We ran the learned potential PET-MAD, at its own relaxed structure and not DFT's on TaAs2 (space group P4/nmm) and found that its volume in a learned potential, at its own relaxed structure is 17.69 Å³ per atom, its formation energy in a learned potential, at its own relaxed structures is -0.292 eV per atom and its energy above rivals in a learned potential, at its own relaxed structures is 233 meV per atom.
We ran r2SCAN+U on As2NiO6 (space group P42/mnm, No. 136) and found that its formation energy is -1.33 eV/atom.